Computed values

* (101) surface of α-cristobalite SiO$_{2}$ with 4.9 Q³ silanols/nm², band of the Hf-H stretch of HfH bonded to two Cl and two O (one mode per cell) at the reacting site after the step O-HfCl3* + H2 → O-HfHCl2* + HCl (earlier: HfCl4 binds at O-H and loses Cl as HCl), 1.6 nm² supercell: PBEsol (remark: not checked against measurements; the product may have lower forms) infrared band strength per cell for out-of-plane polarisation 9.2 km/mol
* otherwise hydrogen-covered silicon (110) face, band of the symmetric C-H stretch of CH3 bonded to Ge (one mode per cell) at the reacting site before the step CH3* + H* → CH4(g) (at two bonded surface atoms (Ge-CH3 and Ge-H)), 1.3 nm² supercell: rev-vdW-DF2 (remark: not checked against measurements) infrared band strength per cell for out-of-plane polarisation 3.2 km/mol
* amorphous Si3N4 with 4.3 NH2 and 4.3 NH per nm², band of the symmetric C-H stretch of CH3 bonded to Si (3 modes per cell) at the reacting site after the step N-H* + SiMe3(NMe2) → N-SiMe3* + HNMe2, 1.2 nm² cell: r2SCAN+rVV10 (remark: not checked against measurements; one small patch, and a learned potential made the glass; the product may have lower forms) infrared band strength per cell for out-of-plane polarisation 4.7 km/mol
* amorphous InGaZnO$_{4}$ slab bearing 6.9 OH per square nanometer of surface, band of the bend of OH bonded to Ga and In (mixed with the bend of NH bonded to C and Si; the lower in wavenumber of 2 such; one mode per cell) at the reacting site before the step O-SiH2(NHtBu)* + H2O → O-SiH2(OH)* + tBuNH2 (earlier: SiH2(NHtBu)2 binds at O-H and loses NHtBu as tBuNH2), 1.2 nm² supercell: rev-vdW-DF2 (remark: not checked against measurements; one small patch, and a learned potential made the glass) infrared band strength per cell for out-of-plane polarisation 31 km/mol
* Ru(0001) with no preadsorbed species, band of the W-F stretch of F bonded to Ru and W (mixed with the skeletal bend at W bonded to five F and three Ru; the lower in wavenumber of 2 such; one mode per cell) at the reacting site before the step WF5* → WF4* + F* (earlier: WF6 dissociates at its bond to F), 1.0 nm² supercell: PBEsol (remark: not checked against measurements) infrared band strength per cell for out-of-plane polarisation 0.0 km/mol
* hydroxylated monoclinic HfO$_{2}$(001) slab carrying 7.6 bridging OH groups per square nanometer, band of the Hf-O stretch of O bonded to three Hf (mixed with the antisymmetric Hf-O stretch of OH bonded to two Hf; antisymmetric Hf-O stretch of O bonded to three Hf; the higher in wavenumber of 2 such; one mode per cell) at the reacting site after the step O-H* + O-HfCl3* → (O)2HfCl2* + HCl (earlier: HfCl4 binds at O-H and loses Cl as HCl; one surface proton had also moved), 1.1 nm² supercell: rev-vdW-DF2 (remark: not checked against measurements; the product may have lower forms; less sure, as it couples to atoms that were held) infrared band strength per cell for out-of-plane polarisation 5.0 km/mol